Calculated properties

Ag-Pd compound AgPd7 (#12) by AM05 (remark: doubtful: it includes the strain energy of another functional's geometry) => mixing energy relative to Ag and Pd in the P63/mmc structure -13.43 meV/atom